DFT results

Ru(chd)(CO)3 adsorbed on Al-terminated RuAl(100) precovered with 14.9 Al per nm², 1.61 nm² cell, chd: 1,3-cyclohexadiene
functional: rev-vdW-DF2
remark: the surface itself rearranges; the layer is metastable
shortest bond from adsorbate Ru to surface Al: 2.57 Å
shortest bond from adsorbate C to surface Al: 1.98 Å
shortest bond from adsorbate O to surface Al: 1.86 Å
longest Ru-C bond length within the adsorbate: 2.27 Å
longest C-C bond length within the adsorbate: 1.54 Å
longest C-O bond length within the adsorbate: 1.56 Å